compound; space group; system; method; remark; result
Pt5 Rh6 Ta1; Cmmm; neutral Ta-on-Pt antisite defect (site 2 of 3), 36-atom cell, from the pure elements; HSE06 hybrid DFT; doubtful: it includes the strain energy of another functional's geometry; energy of formation -1.76 eV
Mo1 Se4 Zr1; Cm; 2D sheet, 2 layers; HSE06+D3(BJ); doubtful; EA 5.57 eV
VMnGa; I4mm; -; MACE-MPA-0 (machine-learned potential); -; V/N 13.0 Å3/atom
C6 N1 Nb2 Ti5; P1; neutral N-on-C antisite defect (site 4 of 6), 28-atom cell, from the pure elements; mBEEF; doubtful: it includes the strain energy of another functional's geometry; energy of formation -1.51 eV
Pd6NiIn5; Immm; (001) surface, 6.5 Å film; HSE06 hybrid DFT; -; calculated bandgap 0.00 eV
Au3 Ca3 Mg2; P63/mcm; neutral Mg-on-Ca antisite defect, 32-atom cell, from the pure elements; PET-OMat-S (machine-learned potential); -; energy of formation 0.40 eV
Au11 Pt1 Zn4; R3m; -; r²SCAN+SOC; doubtful; density of electronic states g(E) within roughly 0.4 eV on either side of the Fermi level 0.342 states/eV per atom
Ge2 La1 Pt1; P21/m; neutral La vacancy defect, 32-atom cell, from the pure elements; r2SCAN meta-GGA; doubtful; energy of formation 4.71 eV